First-principles data

crystal; symmetry; system; theory; result
K2 Sn1 Sr1 Te4; I-42m; under uniaxial strain of +0.75% in the [100] direction; DFT-LDA; "energy relative to the unstrained cell 0.178 meV/atom; uniaxial stress, positive in tension 0.239 GPa"
AlN (aluminium nitride); Fm-3m; biaxial ε∥ = -1%, (110) plane; r2SCAN meta-GGA; "energy relative to the unstrained cell 4.009 meV/atom; mean in-plane stress, positive in tension -7.580 GPa"
beta-beryllium monoxide; -; biaxial ε∥ = -1.2%, (001) plane; PET-OMat-S+D3(BJ) (machine-learned potential); "energy relative to the unstrained cell 2.619 meV/atom; mean in-plane stress, positive in tension -4.888 GPa"
F6 Li1 Tl1 Zr1; P312; biaxial ε∥ = -3%, (0001) plane; GGA-PBEsol; "energy relative to the unstrained cell 5.262 meV/atom; mean in-plane stress, positive in tension -1.705 GPa"
Ga2SiS; I-42d; +2% uniaxial strain along [100]; DFT-LDA; "energy relative to the unstrained cell 1.734 meV/atom; uniaxial stress, positive in tension 1.390 GPa"
Cd2 Cs1 K1 Po2 S1; Cm; biaxial ε∥ = +2.4%, (001) plane; r²SCAN+rVV10; "energy relative to the unstrained cell 4.193 meV/atom; mean in-plane stress, positive in tension 0.748 GPa"
Ag1 Au1 Cl6; R-3; biaxial ε∥ = -1.5%, (0001) plane; PBEsol+D3(BJ)-ATM; "energy relative to the unstrained cell 0.991 meV/atom; mean in-plane stress, positive in tension -0.510 GPa"
Ga2 Se1 Te2; Imm2; biaxial ε∥ = +1%, (001) plane; GGA-PBEsol; "energy relative to the unstrained cell 1.166 meV/atom; mean in-plane stress, positive in tension 0.633 GPa"
PbSi3CGe3; Pmm2; +3.6% biaxial strain in the (100) plane; PET-MAD-S 1.6 (machine-learned potential); "energy relative to the unstrained cell 26.58 meV/atom; mean in-plane stress, positive in tension 5.567 GPa"
B2 NiMn; Pm-3m; +0.8% uniaxial strain along [110]; MEAM (force field); "energy relative to the unstrained cell -2.033 meV/atom; uniaxial stress, positive in tension -3.087 GPa"
trigonal elemental selenium; P3_121; (11-20) biaxial strain, ε∥ = +1.6%, ε⊥ = 0; rev-vdW-DF2; "energy relative to the unstrained cell 3.011 meV/atom; mean in-plane stress, positive in tension 1.234 GPa"
Al2 As3 Ga1; I-4m2; (110) biaxial strain, ε∥ = +2.4%, ε⊥ = 0; DFT-LDA; "energy relative to the unstrained cell 12.92 meV/atom; mean in-plane stress, positive in tension 3.690 GPa"
Cu2 Ge1 S1 Se2; Cmc2_1; biaxial ε∥ = +2.4%, (010) plane; r2SCAN meta-GGA; "energy relative to the unstrained cell 9.333 meV/atom; mean in-plane stress, positive in tension 2.974 GPa"
rutile germanium oxide; -; biaxial ε∥ = +2%, (110) plane; DFT-LDA; "energy relative to the unstrained cell 14.26 meV/atom; mean in-plane stress, positive in tension 11.61 GPa"
Ga2 P1 Sb1; R3m; biaxial ε∥ = +2.4%, (0001) plane; DFT-LDA; "energy relative to the unstrained cell 12.03 meV/atom; mean in-plane stress, positive in tension 3.200 GPa"
primitive-mixed CuAu copper zinc tin sulphide; -; (001) biaxial strain, ε∥ = -3.6%, ε⊥ = 0; r2SCAN meta-GGA; "energy relative to the unstrained cell 29.53 meV/atom; mean in-plane stress, positive in tension -7.233 GPa"